WC run on tetragonal ordered Au4Si0.5Ge0.5O4 in P-4, no. 81 (remark: doubtful: it includes the strain energy of another functional's geometry) finished: ΔH_mix relative to Au4SiO4 (P42/n) and Au4GeO4 (P42/n) = -0.067 meV/atom